Computed values

1. ZrAuGa in F-43m, (110) surface plane, 17.6 Å slab: MS0 WF 3.91 eV
2. LaRu2Ge2 in I4/mmm, (100) surface plane, 8.5 Å slab: r2SCAN WF 4.13 eV
3. TaW2Mo in P4mm, (110) surface, 4.5 Å film: SG4 WF 4.50 eV
4. Sc6IrCo5 in Cmmm, (010) surface plane, 13.1 Å slab: BEEF-vdW WF 4.08 eV